{"compound": "free-standing (01-11) film of 6 cation layers cut from hexagonal (P-3m1) La2O3", "system": "indexed on a 3.9 × 3.9 × 6.1 Å cell, 2×1 cell, with 3 H2O taken up on each face per 55 Å² cell", "method": "r2SCAN+rVV10", "remark": "not checked against measurements", "longitudinal surface stress along the 7.86 Å edge of the surface cell (negative if compressive) [N/m]": 1.08, "surface stress in the in-plane direction orthogonal to the 7.86 Å edge of the surface cell (positive values tensile) [N/m]": 0.82, "unsigned shear surface stress along the cell's 7.86 Å side [N/m]": 0.17}